Calculated properties

[r²SCAN+rVV10] rhombohedral Rb2Ac2SeS3 in No. 160: net spin moment = 0.0 μ_B/atom
[r2SCAN meta-GGA] monoclinic K3Rh5Te10 in No. 8: ρ = 5.70 g cm⁻³, decomposition energy ΔE_d (compound minus competing phases) = 6 meV atom⁻¹, cohesive energy E_c = 3.56 eV atom⁻¹, total density of states (TDOS) at E_F = 0.31 per eV per atom
[r2SCAN meta-GGA] LaPt2AlSn in P4/nmm: average volume per atom = 21 Å^3/atom
[DFT (PBE)] orthorhombic TbDyO2Cl2 in No. 51: ρ = 6.80 g cm⁻³, decomposition energy ΔE_d (compound minus competing phases) = 38 meV atom⁻¹
[HSE06 hybrid DFT] wurtzstannite Cu2HgGeS4: calculated band-gap energy = 1.2 eV [experimental value: band gap 1.6 eV (high-temperature orthorhombic)]
[DFT (PBE)] hexagonal Ti7B10C2 in No. 187: ΔH_f = -1.0 eV atom⁻¹
[r2SCAN meta-GGA] monoclinic K2Mn2O3 in No. 14: calculated minimum direct band gap = 1.52 eV
[r2SCAN meta-GGA] hexagonal LiEu2ZnIn2 in No. 187: ρ = 6.40 g cm⁻³, decomposition energy ΔE_d (compound minus competing phases) = 71 meV atom⁻¹, cohesive energy E_c = 2.43 eV atom⁻¹, total density of states (TDOS) at E_F = 0.82 per eV per atom
[r2SCAN meta-GGA] K3Cu4F12 in P4/mmm: ΔH_f = -2.2 eV atom⁻¹
[DFT (PBE)] ferroelectric SnPS3: calculated band-gap energy = 2.1 eV
[HSE06 hybrid DFT] K2LiSb in Cmcm: calculated minimum direct band gap = 1.56 eV, ρ = 2.41 g cm⁻³, decomposition energy ΔE_d (compound minus competing phases) = 11 meV atom⁻¹
[r2SCAN meta-GGA] monoclinic Y2Fe9S8 in No. 12: ρ = 4.92 g cm⁻³, decomposition energy ΔE_d (compound minus competing phases) = 211 meV atom⁻¹, cohesive energy E_c = 4.60 eV atom⁻¹, total density of states (TDOS) at E_F = 0.24 per eV per atom
[r2SCAN meta-GGA] hexagonal LuTiTaB6 in No. 187: ΔH_f = -0.9 eV atom⁻¹
[r2SCAN meta-GGA] trigonal Th2GeO2 in No. 164: net spin moment = 0.0 μ_B/atom
[DFT (PBE)] orthorhombic RbCuSc2Te4 in No. 63: average volume per atom = 30 Å^3/atom
[r2SCAN meta-GGA] tetragonal UOs2Be2 in No. 139: total density of states (TDOS) at E_F = 0.798 per eV per atom
[DFT (PBE)] hexagonal Zr3Cu4Ge2 in No. 189: G-modulus = 71.2 GPa, tensile modulus = 182 GPa
[DFT (PBE)] monoclinic CsZn2F5 in No. 9, NSP calculation: average volume per atom = 19 Å^3/atom
[r²SCAN+rVV10] Cs2KYBr6 in P21/c: ρ = 3.91 g cm⁻³, decomposition energy ΔE_d (compound minus competing phases) = 14 meV atom⁻¹, cohesive energy E_c = 3.69 eV atom⁻¹
[HSE06 hybrid DFT] orthorhombic TiNF in No. 57: net spin moment = 0.0 μ_B/atom
[r2SCAN meta-GGA] Ca5Au4 in P21/c: ΔH_f = -0.8 eV atom⁻¹
[r²SCAN+rVV10] stannite CuZn2InSe4: calculated minimum direct band gap = 0.72 eV
[r2SCAN meta-GGA] cubic CaZrNi4 in No. 216: average volume per atom = 14 Å^3/atom
[DFT (PBE)] tetragonal PrFe2Si2 in No. 139: G-modulus = 79.5 GPa, tensile modulus = 196 GPa